NiAgIn2 (010) (space group Imm2), 8.6 Å film | HISS (remark: doubtful: the cells may differ in a second way, such as a distortion that only some of them made, so their differences needn't come from the stated change) | vacuum work function 3.91 eV
SrAg2Al2 (space group Cmme), point defect Sn_Al (4-fold site), 1 in 12 | hybrid DFT (HSE06) | substitutional energy -0.30 eV
Nb5Ga3 (101) (space group I4/mcm), 11.3 Å film | BEEF-vdW (remark: doubtful: it includes the strain energy of another functional's geometry) | surface energy γ 2.17 J m⁻²
Mg3Cd2Zn3S8 (space group Pm), point defect Sb_Mg (site 3 of 3), 1 in 6 | r²SCAN0 (remark: doubtful) | theoretical largest gap near EF 1.381 eV